Calculated properties

Calculations on the reaction O-H* + GaCl3 → O-GaCl2* + HCl on a-Al₂O₃ with an OH site density of 7.2 sites/nm² (supercell area of 1.11 nm²) with r²SCAN+rVV10 (remark: one patch of a glass that a learned potential made; other bonds change too; the saddle covers only part of the step; the slab has a lower form) yield a dTS(H–Cl) of the bond formed in the reaction of 1.85 Å, a dTS(Ga–O) of the bond formed in the reaction of 1.97 Å, a dTS(O–H) of the bond cleaved in the reaction of 1.03 Å, a dTS(Ga–Cl) of the bond cleaved in the reaction of 2.84 Å and a lower bound on the imaginary frequency of the transition state of 98 cm⁻¹.
With r²SCAN+rVV10, we obtain for brookite TiO2 with 2 Lu for Ti and 1 O vacancy in 8 formula units (lowest arrangement found, stress-free) (remark: this method missed its lab check; the brookite cell is partly reconstructed; these methods wrongly put other TiO2 phases below rutile; the brookite cell's phonons weren't tested) a total energy referenced to the rutile polymorph of -133.5 meV per formula unit.
Calculations on the isolated neutral Na–Cd diatomic system (lowest-energy electronic solution found, interaction potential in units of the bare nucleus–nucleus Coulomb energy) with scalar-relativistic r²SCAN (remark: not checked against measurements) yield an interatomic screening function at 0.2 Å separation of 0.253, an interatomic screening function at 0.25 Å separation of 0.195, an interatomic screening function at 0.3 Å separation of 0.154, an interatomic screening function at 0.35 Å separation of 0.125, an interatomic screening function at 0.4 Å separation of 0.102 and an interatomic screening function at 0.45 Å separation of 0.0834.
Calculations on atomic O adsorbed on aminated monoclinic HfO2(001), with 3.8 bridging NH2 and 3.8 bridging OH per nm² (coverage of 0.95 × 10¹⁴ cm⁻²) with RPBE-D3//r²SCAN+rVV10 (remark: not checked against measurements; the surface is metastable, as it has a lower form; at best metastable, as a reacted form is lower in r2SCAN+rVV10; a bond of the surface opens) yield an Ead (negative values indicate attraction to the surface) of -3.06 eV and an adsorption energy with respect to 1/2 O₂(g) of -0.17 eV.